DFT results

r²SCAN+rVV10 predicts that SiH2(NEt2)2 adsorbed on hydroxylated wurtzite ZnO(0001), with 5.6 bridging OH per nm² (coverage 0.69 per nm², intact) (remark: the slab has an unscreened polarization field; a bond of the surface opens) has a minimum N-Zn distance between adsorbate N and surface Zn of 2.11 Å, a minimum H-Zn distance between adsorbate H and surface Zn of 1.79 Å, a minimum Si-O distance between adsorbate Si and surface O of 1.62 Å, a largest change in Si-N bond length on adsorption of 0.299 Å, a largest change in Si-H bond length on adsorption of 0.080 Å and a largest change in C-N bond length on adsorption of 0.026 Å.